First-principles data

alpha-Cu(IO3)2 by r2SCAN+U => lead of the best altermagnetic order over the best other -1.3 meV per magnetic atom
orthorhombic Co2Si by DFT-r2SCAN => lead of the best altermagnetic order over the best other -55.1 meV per magnetic atom
V4SiTe4S4 in F-43m, #216 by DFT-r2SCAN => lead of the best altermagnetic order over the best other -0.9 meV per magnetic atom